Ta3WMo2 (P4/mmm), (101)-oriented surface, 6.1 Å thick; GGA-PBEsol; E_vac − EF 3.9 eV
YBO2Se (Cmc2_1), (100)-oriented surface, 8.4 Å thick; TASK; ionization energy 5.1 eV